First-principles data

SOGGA11 predicts that Hf3NbCN2 [Imm2] (+1% uniaxial deformation along [001], cell otherwise fixed) has a computed energy band gap of 0.00 eV.
evGW@r²SCAN predicts that Pb2ZrSnO6 [Pmm2] (biaxial ε_∥ = +2%, (001) plane) has a computed energy band gap of 3.63 eV.
PBEsol predicts that RbKPb2P2 [P3m1] has a lowest optical phonon frequency at Γ (imaginary shown as negative) of 28.43 cm^-1.
PBEsol predicts that In6Se3S2 [R-3m] has a volume per atom of 24.5 Å³ per atom.
MS-PBEl gives CsKS [Pnma] an electron band mass of 0.33 m0.
MACE-MPA-0 (machine-learned potential) predicts that NbMnNi2 [I4/mmm] has a second-order elastic constant C44 of 109.5 GPa, a Poisson's ratio (Hill) of 0.301, an aggregate compressional wave velocity V_P of 5.446 km/s, a transverse sound velocity v_t of the polycrystalline aggregate of 2.907 km/s and a Θ_D (elastic) of 411.9 K.
PBEsol gives Bi3InS6 [Cmc2_1] a formation energy from the elements of -0.40 eV per atom.
MACE-MPA-0 (machine-learned potential) gives Fe2PtAgNi4 [P4/mmm] a Voigt–Reuss–Hill shear modulus of 82.68 GPa, a Young's modulus E in the Hill approximation of 216.0 GPa, a second-order elastic constant C11 of 249.5 GPa, a second-order elastic constant C12 of 136.2 GPa, a second-order elastic constant C13 of 158.8 GPa and a second-order elastic constant C33 of 270.1 GPa.
PET-OMat-S (machine-learned potential) predicts that Fe3PtNi12 [P4/mmm] has a lowest optical phonon frequency at Γ (imaginary shown as negative) of 76.40 cm^-1.
PBEsol+SOC predicts that MgNa2SnSe4 [I-4] (at the lattice parameters of MgAg2SnSe4) has an electron band mass of 0.26 m0.
PBEsol gives Ti3TaAl2C2 [P3m1] a near-Fermi-level density of states (DOS, window half-width ≈ 0.2 eV) of 0.369 states/eV per atom.
PBEsol predicts that CrTi5HfN7 [R3m] has a volume per atom of 9.5 Å³ per atom.